{"formula": "La2Y2Ge2O", "sg": "I4/mmm", "xc": "DFT-LDA", "calculated band gap [eV]": 0.00}
{"formula": "CdSnGeZnO4", "sg": "Pm", "case": "+3% shear strain between [010] and [001]", "xc": "optB86b-vdW", "calculated band gap [eV]": 0.53}
{"formula": "AgIn2NiBiSb", "sg": "C2", "case": "pressurized to 2 GPa", "xc": "PBEsol+DMFT", "calculated band gap [eV]": 0.00}
{"formula": "LuAuSi", "sg": "P63/mmc", "xc": "TM", "calculated band gap [eV]": 0.00}